DFT results

- Ca2LiGa3Al4 (space group P-4m2): mBEEF average volume per atom 19.9 A^3/atom
- Cr8Ru (space group I4/mmm): r²SCAN average volume per atom 11.6 A^3/atom
- hexagonal Mn₃Ge, +1.5% uniaxial strain along [0001]: GGA-PBEsol average volume per atom 11.6 A^3/atom
- trigonal Mo₂NbSe₂Te₄ (space group P3m1): DFT-LDA average volume per atom 23.3 A^3/atom